Computed values

## K₃TeCl in P2₁/m
r2SCAN+rVV10 results
bulk modulus: 14 GPa